Crystal  Case  Functional  Remark  Result
bare MgO(100)  etch step *OH + *OH → *O + H2O(g) (H2O forming from OH and a neighbouring OH; once the site has reacted with 2 HCl), 1.41 nm² cell  r2SCAN+rVV10  the saddle covers only a later part of the step  O-H distance at the transition state (a bond that the reaction forms) 1.06 Å; scissile O–H bond length in the transition structure 1.50 Å; O-Mg distance at the transition state (a bond that the reaction breaks, shortest of 5) 2.06 Å; O-Mg distance at the transition state (a bond that the reaction breaks, longest of 5) 3.57 Å; TS imag. freq. (lower limit) 602 cm^-1
gaseous bis(1-dimethylamino-2-methyl-2-propoxo)nickel (Ni(dmamp)2)  C atom (bonded to 3 H and N; one of 4 alike), isolated molecule  RPBE ΔSCF on r2SCAN+rVV10 geometries  its lab check passed, but lacked some of these elements  carbon 1s ionisation energy referred to the vacuum level and calibrated against one measured line 290.92 eV; XPS chemical shift of C 1s vs. C bonded to 4 H in CH4(g) 0.08 eV
the reaction Ru(cymene)(chd)* + O* → Ru(cymene)* + cyclo[CH(O)CH2CH2CHCHCH]* on Ru(0001)  chd: 1,3-cyclohexadiene, cymene: p-cymene  harmonic transition-state theory on RPBE//rev-vdW-DF2  the path may rise further; the barrier may be too low, as DFT didn't follow the whole path; only an estimate, as no saddle converged  log10 of the site-normalized forward rate constant in s⁻¹ at unit coverages, 200 °C -8.2; log10 of the site-normalized forward rate constant in s⁻¹ at unit coverages, 300 °C -4.2; log10 of the site-normalized forward rate constant in s⁻¹ at unit coverages, 400 °C -1.3; log10 kb (s⁻¹ per site, unit coverages) at 300 °C -18.9
gas-phase reaction Ge(OiPr)2 → GeH(OiPr) + Me2CO  -  ωB97M-V//PBE0-D3(BJ)  not checked against measurements; the saddle lies below the separated products  ΔH‡_298K for a single step 130.4 kJ/mol; one-step Gibbs energy of the transition state relative to the reactants at 298 K and 1 bar 132 kJ/mol; one-step Gibbs energy of the transition state relative to the reactants at 500 K and 1 bar 132 kJ/mol; one-step Gibbs energy of the transition state relative to the reactants at 700 K and 1 bar 132 kJ/mol
Ba- and W-codoped o-ZrO2 (Pca2₁), Ba at 6.25% and W at 6.25% of the cation sublattice  stress-free, one quasi-random Zr28Ba2W2O64 cell, single domain, axis 1 the long one and 3 along the polarization as counted from fluorite  r2SCAN+rVV10  not checked against measurements; uncertain, as one strain is very soft; functionals disagree widely  piezoelectric charge constant d33 -11.0 pm/V
gas-phase reaction IrHBr2 → IrBr + HBr  -  transition-state theory on r2SCAN-D4//PBE0-D3(BJ)  not checked against measurements; the saddle lies below the separated products; spin-orbit coupling is treated only roughly  log10 k_uni (s⁻¹) in the high-pressure limit at 200 °C -15.0; log10 k_uni (s⁻¹) in the high-pressure limit at 300 °C -9.6; log10 k_uni (s⁻¹) in the high-pressure limit at 400 °C -5.7
stack of MoSe2, WSe2 and WSe2 (bottom to top) in AbA BcB CbC stacking  sites lettered from the bottom, anions in capitals, strained to a common lattice  optB86b-vdW  not checked against measurements  a-axis lattice constant 3.295 Å; binding energy per pair of adjacent layers 25.05 meV Å⁻²; electrostatic potential difference (vacuum above minus vacuum below) -11.1 mV; P_2D (out of plane, positive upward) -0.098 pC/m
a-Al2O3 with a surface OH coverage of 7.2 per nm²  MoO2Cl2 adsorbed on a full inhibitor layer of 1,2-ethanedithiol (bound by ethanedithiol + OH* → C2H5S2* + H2O; 2.7 per nm²), less one molecule per cell,, 1.11 nm² cell  HSE06-D3(BJ)//r2SCAN+rVV10  not checked against measurements; one patch of a glass that a learned potential made; the slab has a lower form  energy change on adsorption of the intact molecule (negative if bound) -1.63 eV
[SnF5(H2O)]⁻ + F⁻ = [SnF6]²⁻ + H2O (aqueous)  -  PBE0-D3(BJ)/SMD//B3LYP-D4 with no outer waters  the same calculation in ωB97M-V/SMD missed its lab check; the method's mean absolute error on like measurements is 8.8 log units  log K for binding at 25 °C 17.4
reactant complex (RC) for TiBr4 + HN(CH3)2 → Ti(N(CH3)2)Br3 + HBr (protolysis, gas phase)  singlet  ωB97X-D3(BJ)  -  entropy with respect to the infinitely separated reactants (298 K, 1 bar) -163.3 J/(mol K); net Hirshfeld charge on the first reactant moiety -0.21 e
first transition state in the aqueous oxidation of the Ge-Si bond of Ge(SiH3)(OH)2-SiH3 (a cluster model of SiGe) by H2O2  6 further explicit waters, etchant at 1 mol/L, multistep oxidation; at this point: Si-O forms and 3 H transfers  B3LYP-D4/C-PCM  -  Ge–Si(leaving group) distance 2.429 Å; unsigned wavenumber of the imaginary mode 586 cm^-1
fragmentation of cyclo[CH(SiH2)CHCHCHCH] into cyclopentadienyl and SiH2 (all species adsorbed) on the Si-terminated (10-11) plane of MoSi2 in its hexagonal phase  -  RPBE//rev-vdW-DF2  not checked against measurements  reaction energy with each species adsorbed separately 0.10 eV
Si  Co_Si, charge -1, spin 1, about Cs symmetry, nucleus: Si with 4 Si at 2.34 to 2.36 Å, 3.9 Å from the atom with the most spin  PBEsol on HSE06 geometries  the isotropic part lacks core polarization  isotropic HFCC of ²⁹Si -9.51 MHz; anisotropic HF interaction constant b for ²⁹Si (defined by A∥ = a + 2b) -1.49 MHz
InGaZnO4 with an amorphous structure  O atom (bonded to 3 In and 1 Ga; 3.01 Å from the defect) at an O vacancy (charge 0; the missing O was bonded to 2 Ga and 1 Zn; nearest metals Ga at 2.3 Å, Zn at 2.7 Å, Ga at 3.1 Å, Ga at 3.2 Å and Zn at 3.5 Å)  HSE06 on r2SCAN geometries  such values missed their lab check; a learned potential made the glass; includes a lasting rearrangement of the glass  electric quadrupole coupling constant C_Q of the O-17 nucleus 2.49 MHz
an isolated pair of neutral O and Se atoms  lowest electronic state found, the interaction energy over the bare nuclei's repulsion  scalar-relativistic r2SCAN  not checked against measurements  screening function of the repulsive pair potential at 1 Å 0.00871; screening function of the repulsive pair potential at 1.1 Å 0.00457; screening function of the repulsive pair potential at 1.2 Å 0.00184; screening function of the repulsive pair potential at 1.3 Å 8.07e-05; screening function of the repulsive pair potential at 1.4 Å -0.00101; screening function of the repulsive pair potential at 1.5 Å -0.00164
an extra Ru atom in amorphous Ta2O5  charge -1, mean over cells' lowest sites  r²SCAN  a learned potential made the glass; charge or spin leaves the guest in some cells  q_Bader(Ru) 0.37 e; total spin magnetic moment 1 Bohr magnetons